We ran HSE06 on r2SCAN geometries on an O atom (bonded to 4 In and 1 Zn; 2.56 Å from the defect) at an O vacancy holding one H (charge +1; as H on metal; the missing O was bonded to 2 In and 1 Ga; nearest metals Ga at 1.8 Å, In at 2.0 Å, In at 2.4 Å, Zn at 3.2 Å and Zn at 3.3 Å) in amorphous InGaZnO4 (cooled at 3 K/ps) (remark: such values missed their lab check; a learned potential made the glass) and found that its electric quadrupole coupling constant C_Q of the O-17 nucleus is -1.04 MHz.